Within HSE06 with spin-orbit coupling where it matters, at 300 K, brownmillerite Ba₂In₂O₅ is found to have a density-of-states mass of the electrons in HSE06 of 0.29 mₑ. Ag2 Be1 Ge1 Se4 [I4̄, tetragonal] was studied in HSE06 with spin-orbit coupling where it matters, at 300 K, where its density-of-states mass of the electrons in HSE06 equals 0.16 mₑ. cubic double perovskite Ba₂ZnWO₆ was studied in DFT-HSE06, where its density-of-states mass of the electrons in HSE06 equals 3.63 mₑ, its complexity factor of the electrons in HSE06 equals 3.3, its electron mass in HSE06, in the lightest direction equals 1.63 mₑ, its electron mass in HSE06, in the heaviest direction equals 1.63 mₑ, its least vertical distance from the electrons' band to the next, near its edge, in HSE06 equals 0.59 eV and its assured complexity factor of the electrons in HSE06 equals 3.3. Within HSE06 with spin-orbit coupling where it matters, at 300 K, CaZn₂As₂ (calcium zinc arsenide) [P3̄m1, trigonal] (carriers: electrons) is found to have a density-of-states mass of the electrons in HSE06 of 0.39 mₑ. As4 Cd1 Ge1 In2 [I4̄2m, tetragonal] was studied in HSE06 with spin-orbit coupling where it matters, at 300 K, where its density-of-states mass of the electrons in HSE06 equals 0.03 mₑ. defect chalcopyrite CdIn₂Te₄ was studied in HSE06 with spin-orbit coupling where it matters, at 300 K, where its density-of-states mass of the electrons in HSE06 equals 0.14 mₑ. Within HSE06 with spin-orbit coupling where it matters, at 300 K, Ge1 In1 Se1 [R3̄m, rhombohedral] is found to have a density-of-states mass of the electrons in HSE06 of 0.08 mₑ. Within HSE06 with spin-orbit coupling where it matters, at 300 K, hexagonal ZnTiO₃ (carriers: electrons) is found to have a density-of-states mass of the electrons in HSE06 of 12.68 mₑ. Within HSE06 with spin-orbit coupling where it matters, at 300 K, SrGa4Se7 [Pmn21] is found to have a density-of-states mass of the electrons in HSE06 of 0.25 mₑ. Within HSE06 with spin-orbit coupling where it matters, at 300 K, KZnSb [P-6m2] is found to have a density-of-states mass of the electrons in HSE06 of 0.37 mₑ. Within HSE06 with spin-orbit coupling where it matters, at 300 K, AgZn₂GaSe₄ (silver zinc gallium selenide) [I4̄2m, tetragonal] is found to have a density-of-states mass of the electrons in HSE06 of 0.13 mₑ. Ge-I was studied in HSE06 with spin-orbit coupling where it matters, at 300 K, where its density-of-states mass of the electrons in HSE06 equals 0.56 mₑ. Within HSE06 with spin-orbit coupling where it matters, at 300 K, Ag2 Cd1 Ge1 Te4 [I4̄, tetragonal] is found to have a density-of-states mass of the electrons in HSE06 of 0.08 mₑ. orthorhombic ZnSnN₂ [Pna2₁, orthorhombic] was studied in HSE06 with spin-orbit coupling where it matters, at 300 K, where its density-of-states mass of the electrons in HSE06 equals 0.12 mₑ. C1 N2 Zn1 [I4̄2d, tetragonal] was studied in HSE06 with spin-orbit coupling where it matters, at 300 K, where its density-of-states mass of the electrons in HSE06 equals 0.78 mₑ. Within HSE06 with spin-orbit coupling where it matters, at 300 K, Ag2 Ge1 Hg1 S4 [Pc, monoclinic] (carriers: electrons) is found to have a density-of-states mass of the electrons in HSE06 of 0.17 mₑ.